β-Y2Si2O7, ruthenium incorporated on the silicon sublattice (Ru_Si), 25% Ru by hybrid DFT (HSE06) => computed max. energy gap near EF 3.016 eV, computed E_gap (HOMO-LUMO) 3.016 eV
Na2Ti6O13 (space group C2/m), neutral Ti-on-Na antisite, 42-atom cell by DD-PBE0 => computed max. energy gap near EF 2.934 eV, computed E_gap (HOMO-LUMO) 0.759 eV, net spin magnetisation per cell 3 Bohr magnetons, max. atomic spin moment ms 1.341 Bohr magnetons; vs measured: undoped Na2Ti6O13 (C2/m): band gap 3.5 eV (powder)
ZrSn2Se6 (space group No. 164) by RS-DDH => computed max. energy gap near EF 1.008 eV, computed E_gap (HOMO-LUMO) 1.008 eV
ordered Cd0.4Zn0.6S (space group No. 5) by PBE0 => computed max. energy gap near EF 3.394 eV, computed E_gap (HOMO-LUMO) 3.394 eV
WAlO4 (space group C2/m) by HSE12s => computed max. energy gap near EF 2.417 eV, computed E_gap (HOMO-LUMO) 2.417 eV
AlN (space group Fm-3m), Li substituting for Al, 1 in 27 by OFR2 => computed max. energy gap near EF 4.936 eV, computed E_gap (HOMO-LUMO) 0.000 eV; vs measured: undoped AlN (phase not stated): band gap 6.2 eV (298 K, second group's measurement, ±0.1 eV, optical absorption)
Cs2NiP2S6 (space group P21/c) by r²SCAN50 => computed max. energy gap near EF 6.706 eV, computed E_gap (HOMO-LUMO) 6.706 eV, max. atomic spin moment ms 1.778 Bohr magnetons
Ba2LaRuO6 (space group No. 2), cobalt incorporated on the ruthenium sublattice (Co_Ru), 1 in 4 by HISS (remark: not the ground state; doubtful) => computed max. energy gap near EF 1.986 eV
Ag2HfCl6, neutral silver-site vacancy (V_Ag) in a sheet, 36-atom cell by hybrid DFT (HSE06) => computed max. energy gap near EF 3.931 eV, computed E_gap (HOMO-LUMO) 0.144 eV, net spin magnetisation per cell 1 Bohr magnetons, max. atomic spin moment ms 0.124 Bohr magnetons
ZnGeO3 (space group No. 62) by GW (G0W0@r²SCAN) => computed max. energy gap near EF 4.349 eV, computed E_gap (HOMO-LUMO) 4.349 eV
Mg2C3 (space group C2/m) by hybrid DFT (HSE06) => computed max. energy gap near EF 2.356 eV, computed E_gap (HOMO-LUMO) 2.356 eV
Rb2TiBr6 (space group Fm-3m), neutral Br interstitial, 36-atom cell by DFT-PBEsol (remark: doubtful) => computed max. energy gap near EF 1.152 eV